DFT results

Y6Bi5Se in No. 12; r2SCAN+rVV10; real part ε1 of the complex permittivity for 633 nm light: 11; imaginary dielectric function ε2(633 nm): 12
SnVSe2 in No. 187; DFT (r2SCAN); real part ε1 of the complex permittivity for 633 nm light: 5.6; imaginary dielectric function ε2(633 nm): 12